r2SCAN+rVV10 predicts that the potassium silver barium telluride KAgBa3Te3 (space group No. 123) has a ρ of 4.60 g/cm³, a decomposition energy (negative if stable) of 106 meV per atom and a cohesive energy of 3.77 eV/atom.

r2SCAN+D4 gives S4N2 (space group P42nm) a ρ of 2.19 g/cm³ and a decomposition energy (negative if stable) of 443 meV per atom. Experiment gives S4N2 (phase not stated) a density of 2.21 g/cm³.

r2SCAN+D4 predicts that the yttrium bromide YBr (space group No. 166) has a cell volume per atom of 31 Å3/atom.

DFT (r2SCAN) predicts that HfRuAl intermetallic (space group No. 62) has a ρ of 10.14 g/cm³, a decomposition energy (negative if stable) of 90 meV per atom, a cohesive energy of 6.08 eV/atom and a total density of states (TDOS) at EF of 0.54 per eV per atom.

DFT (r2SCAN) gives the lanthanum gold oxide LaAuO2 (space group No. 58) a ρ of 8.94 g/cm³, a decomposition energy (negative if stable) of 189 meV per atom and a cohesive energy of 5.50 eV/atom.

r2SCAN+rVV10 gives the lithium europium antimonide LiEuSb (space group No. 187) a bulk elastic modulus of 37 GPa.

DFT (r2SCAN) gives Hf2TcCu (space group Fm-3m) a calculated band gap of 0.0 eV.

hybrid DFT (HSE06) predicts that the titanium platinum antimonide Ti3Pt4Sb4 (space group No. 215) has a calculated direct gap Eg^dir of 1.34 eV.